Simulation summary

r²SCAN predicts that CaIrSi3 [I4mm] has an EFG Vzz (Ir) of -8.25 ×10²¹ V/m² and an EFG asymmetry parameter η at the Ir site of 0.00.
r²SCAN with HSE06 band edges gives N-site S in cubic Sr₂NF (strontium nitride fluoride) [Fd-3m] (at the allowed chemical potentials that minimize its formation energy) (remark: further charges may be stable) a formation energy with the Fermi level at midgap of 0.62 eV.
r²SCAN with spin–orbit coupling gives triclinic Sr₆Cr₂RuO₁₂ [P-1] a μ_orb of Cr (spins ∥ [1 0.07 −0.57]) of -0.045 μB, a μ_orb of Ru (spins ∥ [1 0.07 −0.57]) of -0.007 μB, a μ_orb of Cr (spins ∥ [0.10 1 0.34]) of -0.039 μB and a μ_orb of Ru (spins ∥ [0.10 1 0.34]) of -0.011 μB.
r²SCAN gives gold-197 Mössbauer spectra of tetragonal NiAuIn₄ [P4/mmm] an Au quadrupole splitting of -0.34 mm/s, an EFG Vzz (Au) of -3.19 ×10²¹ V/m² and an EFG asymmetry parameter η at the Au site of 0.00.
r²SCAN predicts that tetragonal Sc₃MnCo₂ [P4/mmm] has a magnitude of CQ(Co) of 7.41 MHz and a highest zero-field quadrupole resonance frequency of the Co nuclei of 1.59 MHz.
r²SCAN with spin–orbit coupling predicts that monoclinic MgMn₂Pd₃ [P2/m] has a magnetic anisotropy constant K of 0.077 MJ/m³.
HSE06 with spin–orbit coupling predicts that Nb₄AlC₃ MAX phase has an intrinsic c-axis thermopower at room temperature of -22 uV/K, an intrinsic c-axis thermopower at 600 K of -40 uV/K and an intrinsic c-axis thermopower at 900 K of -55 uV/K.
HSE06 gives P vacancy in AgBiP2Se6 [R-3] (site 6c at 0 0 0.22) (remark: further charges may be stable) a transition level ε(1+/1−) measured from the VBM of 0.95 eV, a transition level ε(1+/1−) measured down from the CBM of 1.10 eV, a transition level ε(1−/3−) measured from the VBM of 1.52 eV and a transition level ε(1−/3−) measured down from the CBM of 0.52 eV.
r²SCAN with HSE06 band edges predicts that F on O's site in HfO2 [Pca21] (site 4a at 0.13 0.43 0.36, in the growth that favours it most) has a formation energy with the Fermi level at midgap of -1.22 eV.
r²SCAN+rVV10 predicts that monoclinic C₁₀H₈Br₂HgN₂S₂ [C2/c] has a magnitude of CQ(Hg) of 267 MHz and a highest zero-field quadrupole resonance frequency of the Hg nuclei of 134 MHz.
GW (G0W0 from r²SCAN) predicts that quaternary Heusler TiFeCoAl has a theoretical direct gap Eg^dir of 0.40 eV, a VBM quasiparticle weight Z of 0.70 and a renormalisation factor Z at the conduction-band minimum of 0.65.
r²SCAN with spin–orbit coupling gives triclinic C₁₆H₁₂MnN₂O₄ [P-1] a magnetic anisotropy constant K of 0.0095 MJ/m³ and an anisotropy energy E_ani of 0.019 meV per magnetic atom.